Calculated properties

Hf<sub>4</sub>NiCuP<sub>2</sub> (Pm) | DFT-r2SCAN | Hf 5d PDOS per atom integrated over occupied states: 3.2 | occupied Hf 5d band center relative to the Fermi level: -2.40 eV | Ni 3d PDOS per atom integrated over occupied states: 8.7 | occupied Ni 3d band center relative to the Fermi level: -2.49 eV | Cu 3d PDOS per atom integrated over occupied states: 9.6 | occupied Cu 3d band center relative to the Fermi level: -4.01 eV
Ba<sub>2</sub>AsF<sub>7</sub> (C2/c) | r2SCAN shifted to the HSE06 gap | lowest photon energy with direct absorption coefficient α<sub>dir</sub> ≥ 1 μm⁻¹: 7.04 eV | calculated onset–gap separation (E<sub>onset</sub> − E<sub>gap</sub>): 0.06 eV | lowest photon energy with direct absorption coefficient α<sub>dir</sub> ≥ 10 μm⁻¹: 7.18 eV | direct contribution to the absorption coefficient at 589 nm: 0.00 per μm | photovoltaic efficiency limit of a 0.5 μm film from direct optical transitions: 0.0 %
Rh<sub>5</sub>Zn<sub>6</sub>Ga (Immm) | DFT-r2SCAN | ε<sub>2</sub> at 0.5 eV excluding the intraband (Drude) term: 58 | ε<sub>2</sub> at 0.75 eV excluding the intraband (Drude) term: 35 | ε<sub>2</sub> at 1 eV excluding the intraband (Drude) term: 29 | ε<sub>2</sub> at 1.25 eV excluding the intraband (Drude) term: 32 | ε<sub>2</sub> at 1.5 eV excluding the intraband (Drude) term: 28 | ε<sub>2</sub> at 2 eV excluding the intraband (Drude) term: 21
Sr<sub>2</sub>LaZn<sub>6</sub> (P6/mmm) | DFT-r2SCAN | modulus of rigidity (G): 16.7 GPa | tensile modulus: 44.6 GPa | ν: 0.34 | crystallographic density D<sub>x</sub>: 5.37 g/cc | hydrostatic bulk modulus: 43.8 GPa | universal anisotropic index: 0.19
MnInCl2F (P4/mmm) | r2SCAN+U shifted to the HSE06 gap | calculated onset–gap separation (E<sub>onset</sub> − E<sub>gap</sub>): 0.16 eV | lowest photon energy with direct absorption coefficient α<sub>dir</sub> ≥ 10 μm⁻¹: 4.03 eV | direct contribution to the absorption coefficient at 589 nm: 0.00 per μm | photovoltaic efficiency limit of a 0.5 μm film from direct optical transitions: 8.5 %
ZrRh<sub>4</sub>Zn<sub>3</sub> (R-3m) | DFT-r2SCAN | electric field gradient V<sub>zz</sub> at Zr: -0.05 ×10²¹ V/m² | η<sub>Q</sub>(Zr): 0.00 | absolute value of the nuclear quadrupole coupling constant of zirconium: 0.193 MHz | highest ν<sub>NQR</sub>(Zr): 0.058 MHz
FeGeMoO<sub>6</sub> (P4<sub>2</sub>nm) | DFT-HSE06 | maximum absolute site-projected moment within Fe spheres: 4.03 μB | maximum absolute site-projected moment within Mo spheres: 0.53 μB
ErAsSe (Pnma) | DFT-r2SCAN | modulus of rigidity (G): 55.5 GPa | tensile modulus: 136 GPa | ν: 0.23 | crystallographic density D<sub>x</sub>: 8.18 g/cc | hydrostatic bulk modulus: 83.1 GPa | universal anisotropic index: 0.39
K<sub>2</sub>SrF<sub>4</sub> (Pbam) | r2SCAN shifted to the HSE06 gap | lowest photon energy with direct absorption coefficient α<sub>dir</sub> ≥ 1 μm⁻¹: 8.18 eV | calculated onset–gap separation (E<sub>onset</sub> − E<sub>gap</sub>): 0.09 eV | lowest photon energy with direct absorption coefficient α<sub>dir</sub> ≥ 10 μm⁻¹: 9.10 eV | direct contribution to the absorption coefficient at 589 nm: 0.00 per μm | photovoltaic efficiency limit of a 0.5 μm film from direct optical transitions: 0.0 %
Y<sub>2</sub>ScPd (P4/mmm) | DFT-r2SCAN | reflectivity (450 nm): 43 % | reflectivity (550 nm): 50 % | reflectivity (633 nm): 56 % | reflectivity (650 nm): 58 %
TaNb6Sb (Amm2) | DFT-r2SCAN | plasma energy: 3.65 eV | √⟨v_F²⟩: 3.50 ×10⁵ m/s | figure of merit ρ<sub>0λ</sub>: 14.4 ×10⁻¹⁶ Ω m² | lowest plasma frequency ω<sub>p</sub>: 2.90 eV | largest intraband plasma frequency: 4.49 eV | ρ × λ (best axis): 9.58 ×10⁻¹⁶ Ω m²
LiSb<sub>2</sub>F<sub>7</sub> (Pnma) | r2SCAN+rVV10 | volume per atom: 14.2 Å^3/atom
Nb<sub>2</sub>RuPt<sub>6</sub> (C2/m) | DFT-r2SCAN | reflectivity (450 nm): 63 % | reflectivity (550 nm): 60 % | reflectivity (633 nm): 60 % | reflectivity (650 nm): 61 %
LuCdSn (I4/mmm) | DFT-r2SCAN | worst-axis resistivity scaling figure of merit ρ<sub>0</sub> × λ: 50.3 ×10⁻¹⁶ Ω m²
YInSe3 (P21/m) | r2SCAN+rVV10 | volume per atom: 29.8 Å^3/atom
CaRhZn4 (Pmma) | DFT-r2SCAN | small-sphere absorption in water over the 400–700 nm range: 23 μm²/μm³ | small-sphere absorption in water over the 700–1350 nm range: 3.8 μm²/μm³